Simulation summary

SiO2 (Fd-3m)
functional: PBEsol
remark: doubtful
m_h* (harmonic average over directions): 1.542 m₀